| crystal | symmetry | case | method | remark | result |
|---|---|---|---|---|---|
| Ba₃Hf₂VO₉ | #164 | neutral missing hafnium atom, 30-atom cell | HSE06 | doubtful | density of states within about 0.4 eV of the Fermi energy 0.067 states/eV per atom |
| Sc₃ZnO | #176 | nitrogen atom occupying an oxygen lattice site, 1 in 6 | LDA | - | density of states within about 0.4 eV of the Fermi energy 0.844 states/eV per atom |
| B2 VRu | #221 | - | PBEsol | - | density of states within about 0.4 eV of the Fermi energy 1.627 states/eV per atom |
| Fe₅Pt₄Ni | #47 | - | r2SCAN | - | density of states within about 0.4 eV of the Fermi energy 0.591 states/eV per atom; spin polarisation near the Fermi level -49.30 %; maximum atom-resolved spin moment 3.173 μ_B |
| Pb₆S₅ | #12 | - | HSE06 | - | density of states within about 0.4 eV of the Fermi energy 0.130 states/eV per atom |
| V₃Pd₄ | #191 | - | HSE06 | - | density of states within about 0.4 eV of the Fermi energy 0.694 states/eV per atom |
| antiperovskite Sm₃AlC | - | - | HISS | - | density of states within about 0.4 eV of the Fermi energy 0.395 states/eV per atom; spin polarisation near the Fermi level -17.52 %; maximum atom-resolved spin moment 4.985 μ_B |
| MnNi2Al4 | R-3m | Zn substituting for Ni, 1 in 8 | PBEsol | - | density of states within about 0.4 eV of the Fermi energy 0.538 states/eV per atom; spin polarisation near the Fermi level -43.79 %; net magnetic moment of the simulation cell (spin only) 5.056 μ_B; maximum atom-resolved spin moment 1.686 μ_B |
| La3Co2Sn7 | P2/m | Ni substituting for Co, 1 in 4 | PBEsol | - | density of states within about 0.4 eV of the Fermi energy 0.599 states/eV per atom |
| Sc4Ru2PdGa | R-3m | Ir substituting for Ru, 1 in 8 | r2SCAN+D3(BJ) | - | density of states within about 0.4 eV of the Fermi energy 0.459 states/eV per atom |
| La₂PtGe₃ | #25 | potassium atom occupying a lanthanum lattice site (next to 8 Ge and 4 Pt), 1 in 8 | HSE06 | - | density of states within about 0.4 eV of the Fermi energy 0.304 states/eV per atom |
| TaIrNi₄ | #216 | - | HSE06 | - | density of states within about 0.4 eV of the Fermi energy 0.632 states/eV per atom; G_VRH 123.3 GPa; modulus of elasticity (Hill average) 321.8 GPa; elastic tensor component C11 441.1 GPa; elastic tensor component C12 192.1 GPa; elastic tensor component C44 122.5 GPa |
| ScZrFeGe₂ | #12 | - | r2SCAN+rVV10 | - | density of states within about 0.4 eV of the Fermi energy 0.657 states/eV per atom |
| VMoMn₄ | #216 | cobalt atom occupying a manganese lattice site, 1 in 16 | LDA | - | density of states within about 0.4 eV of the Fermi energy 1.407 states/eV per atom |
| Nb3Fe7CoAl | P3m1 | neutral Nb vacancy (next to 3 Al, 3 Co, 9 Fe and 1 Nb), 36-atom cell | r2SCAN | not the ground state | density of states within about 0.4 eV of the Fermi energy 0.822 states/eV per atom; spin polarisation near the Fermi level 8.39 %; net magnetic moment of the simulation cell (spin only) 48.94 μ_B; maximum atom-resolved spin moment 2.679 μ_B |
| HfTiCu₂Ge₄ | #99 | neutral missing hafnium atom, 32-atom cell | HSE06 | - | density of states within about 0.4 eV of the Fermi energy 0.334 states/eV per atom |
| Mo₂NiAl₅ | #123 | - | BLYP | - | density of states within about 0.4 eV of the Fermi energy 0.662 states/eV per atom |
| RhAl₂ | #189 | palladium atom occupying a rhodium lattice site (site 1 of 2), 5.56% Pd | r2SCAN+SOC | - | density of states within about 0.4 eV of the Fermi energy 0.280 states/eV per atom |
| NbPtCu | #187 | neutral missing platinum atom, 36-atom cell | r2SCAN+SOC | - | density of states within about 0.4 eV of the Fermi energy 0.521 states/eV per atom |
| LaPd₂Hg₂ | #69 | - | LDA | - | density of states within about 0.4 eV of the Fermi energy 0.549 states/eV per atom |
| L12 CrPt₃ | #221 | germanium atom occupying a platinum lattice site, 16.7% Ge | TASK | - | density of states within about 0.4 eV of the Fermi energy 0.700 states/eV per atom; spin polarisation near the Fermi level 47.70 %; net magnetic moment of the simulation cell (spin only) 7.667 μ_B; maximum atom-resolved spin moment 3.717 μ_B |
| ordered In₃Se₀.₂₅S₀.₇₅ | #166 | - | PBEsol | - | density of states within about 0.4 eV of the Fermi energy 0.370 states/eV per atom; G_VRH 15.53 GPa; modulus of elasticity (Hill average) 41.27 GPa; elastic tensor component C11 63.20 GPa; elastic tensor component C12 26.09 GPa; elastic tensor component C13 31.57 GPa |
| rock-salt thorium(IV) carbide | - | boron atom occupying a carbon lattice site, 1 in 16 | HISS | - | density of states within about 0.4 eV of the Fermi energy 0.306 states/eV per atom |
| Ti₃FeAl₃Si₂ | #157 | neutral missing silicon atom, 27-atom cell | r2SCAN | - | density of states within about 0.4 eV of the Fermi energy 0.716 states/eV per atom |
| Sc₄C₂STe | #38 | - | BEEF-vdW | - | density of states within about 0.4 eV of the Fermi energy 0.232 states/eV per atom |
| Ni₃Au₂In₂ | #166 | gallium atom occupying an indium lattice site, 25% Ga | LDA | - | density of states within about 0.4 eV of the Fermi energy 0.584 states/eV per atom |
| V₃B₃C | #63 | - | HSEsol | - | density of states within about 0.4 eV of the Fermi energy 0.298 states/eV per atom |
| CoCu2Al3 | P3m1 | - | r2SCAN+rVV10 | - | density of states within about 0.4 eV of the Fermi energy 0.404 states/eV per atom; spin polarisation near the Fermi level -20.56 %; maximum atom-resolved spin moment 1.036 μ_B |
| Pt₂Cu₅Ge | #55 | - | MS-PBEl | - | density of states within about 0.4 eV of the Fermi energy 0.326 states/eV per atom |
| NiAs-type cobalt monoantimonide (11-20) surface | - | 3.8 Å film | LDA | - | density of states within about 0.4 eV of the Fermi energy 1.314 states/eV per atom; spin polarisation near the Fermi level -28.56 %; maximum atom-resolved spin moment 0.336 μ_B |
| Zr₅Sb₃As | #193 | - | mBEEF | - | density of states within about 0.4 eV of the Fermi energy 0.518 states/eV per atom |
| Ti₄Al₅ | #139 | neutral titanium-on-aluminum antisite defect (next to 8 Al and 4 Ti), 27-atom cell | r2SCAN+rVV10 | - | density of states within about 0.4 eV of the Fermi energy 0.785 states/eV per atom |